Computed values

| formula | symmetry | case | theory | S (600 K, doping 1e+18 cm⁻³) [uV/K] | S (600 K, doping 1e+19 cm⁻³) [uV/K] | S (600 K, doping 1e+20 cm⁻³) [uV/K] | S (600 K, doping 1e+21 cm⁻³) [uV/K] |
|---|---|---|---|---|---|---|---|
| Bi2O2(TeO3) | Aem2 | holes | HSE06+SOC | 639 | 441 | 246 | 67 |